Calculated properties

DD-RSH-CAM predicts that Ce incorporated on the W sublattice in tungstenite (tungsten disulfide) (P6₃/mmc, No. 194) (remark: not converged with the cell's size; less sure for a partly filled d or f shell; a lower state may be missing; not checked against measurements) has a trap level Et − Ev (0/-1) of 0.25 eV and a trap depth Ec − Et (0/-1) of 1.37 eV.

r2SCAN predicts that a Ga atom (with a share of the trapped electrons; neighbours O at 1.89, 1.90 and 1.95 Å; nearest metal Zn at 2.50 Å; 1.47 Å from the defect) at an O vacancy (charge 0; the missing O was bonded to 1 Ga and 2 Zn; nearest metals Ga at 1.5 Å, Zn at 1.5 Å, Zn at 2.2 Å, Ga at 3.2 Å and Ga at 3.6 Å) in amorphous InGaZnO4 (remark: a learned potential made the glass) has a change in s-orbital occupation in the atomic sphere relative to the same atom in the defect-free structure of 0.10.

r2SCAN gives a Zn atom (bonded to 4 O; 3.73 Å from the defect) at an O vacancy holding two H (charge +2; as one H on metal and a hydroxyl; the missing O was bonded to 3 In and 1 Ga; nearest metals Ga at 1.8 Å, In at 2.3 Å, In at 2.5 Å, In at 2.5 Å and Ga at 3.6 Å) in amorphous InGaZnO_x (In/Ga/Zn molar ratio 2/1/2) (remark: not checked against measurements; a learned potential made the glass; without the cell's charged background, about 0.2 eV higher per unit of positive charge; with the core hole its sign may differ) an initial-state zinc 1s core-electron binding energy minus its mean value in the film without defects of -0.06 eV and a Zn 1s BE shift (initial state only, same atom, defective minus pristine) of -0.02 eV.

PBEsol ΔSCF on r2SCAN+rVV10 geometries predicts that an O atom (bonded to Si and Ti of the surface) of reacted O2 (split into 2 × O (on Si and Ti)) on pristine C54 TiSi₂(001) (coverage 0.64 per nm²) (remark: its lab check passed, but had no case like this; the thin slab distorts; the surface is metastable, as it has a lower form; other products may be lower) has an O 1s core-level binding energy (CLBE, Fermi-level reference, aligned to one measured peak) of 530.27 eV.